Computed values

crystal; symmetry; theory; result
V2PdBaO8; #147; r²SCAN; "mean atoms-in-molecules (AIM) basin volume for Ba 23.9 Å³; mean atoms-in-molecules (AIM) basin volume for Pd 10.5 Å³; mean atoms-in-molecules (AIM) basin volume for V 7.7 Å³; mean atoms-in-molecules (AIM) basin volume for O 15.0 Å³"
PtCaBa2; #52; r²SCAN; "mean atoms-in-molecules (AIM) basin volume for Ba 43.1 Å³; mean atoms-in-molecules (AIM) basin volume for Ca 40.9 Å³; mean atoms-in-molecules (AIM) basin volume for Pt 54.0 Å³"
Sc5N4; #166; r²SCAN; "lightness in the CIE L*a*b* color space 48; a* (CIELAB colour) 19; color parameter b* -1; colour coordinate C* (CIELAB) 19"
IrNb2B2; #127; r²SCAN; "C_abs/V of a small sphere in water (400–700 nm) 9.6 μm²/μm³; C_abs/V of a small sphere in water (700–1350 nm) 4.9 μm²/μm³"
Ga4CuBa4; #137; r²SCAN; volume per atom 32 Å³/atom
ordered Rb1.5K0.5NpTe3; #12; r2SCAN+rVV10; "neptunium 5f band centre (filled states only, valence band top at zero) -1.08 eV; Te 5s orbital occupancy per atom 1.7; tellurium 5s band centre (filled states only, valence band top at zero) -9.84 eV; Te 5p orbital occupancy per atom 4.7; tellurium 5p band centre (filled states only, valence band top at zero) -1.39 eV"
ordered Rb2AuSb0.5P0.5; #38; r2SCAN+rVV10; "Pugh's ratio B/G 2.74; P-wave velocity V_P 2.39 km s⁻¹; sound velocity v_T (shear mode) 1.19 km s⁻¹; average acoustic velocity 1.33 km s⁻¹; Debye temperature θ_D 123 K; glass limit of κ_lat 0.25 W/m·K"
Ru2CaC2; #139; r²SCAN; ρλ along the worst axis 41.0 ×10⁻¹⁶ Ω m²